Computed values

1. MnCo3Ga2 [Cmmm], neutral Ga-on-Mn antisite, supercell size: 24 atoms: hybrid DFT (HSE06) (remark: doubtful: the cells may be in different spin or electronic states, so their differences needn't come from the stated change) DOS near E_F (about ±0.4 eV) 0.281 states/eV per atom, degree of spin polarisation around E_F -7.60 %, total spin magnetic moment of the cell 26.45 μ_B